## LaPaN3 (C2/m)
r2SCAN results
density: 8.84 g/cm³
energy above competing phases: 97 meV/atom
cohesive energy: 6.50 eV/atom

## RbMn2CrO6 (C2/m)
r2SCAN results
density: 4.76 g/cm³
energy above competing phases: -3 meV/atom
cohesive energy: 4.94 eV/atom

## HgMo<sub>6</sub>S<sub>8</sub> (P-1)
r2SCAN results
density: 5.66 g/cm³
energy above competing phases: 100 meV/atom
cohesive energy: 4.54 eV/atom
states at Fermi level: 0.21 per eV per atom

## SrBe<sub>2</sub>P<sub>2</sub> (I4/mmm)
r2SCAN+rVV10 results
density: 3.34 g/cm³
cohesive energy: 4.21 eV/atom

## K<sub>4</sub>V<sub>5</sub>O<sub>14</sub> (C2)
r2SCAN+rVV10 results
density: 2.83 g/cm³
energy above competing phases: 44 meV/atom
cohesive energy: 5.51 eV/atom

## Li<sub>17</sub>Cr<sub>7</sub>O<sub>24</sub> (C2)
r2SCAN results
density: 3.62 g/cm³
cohesive energy: 4.69 eV/atom

## Sr2MnIF5 (C2/m)
r2SCAN results
density: 4.59 g/cm³
energy above competing phases: 117 meV/atom
cohesive energy: 4.72 eV/atom

## Li2Mn3O2Se2 (P21/m)
r2SCAN results
density: 4.59 g/cm³
cohesive energy: 4.09 eV/atom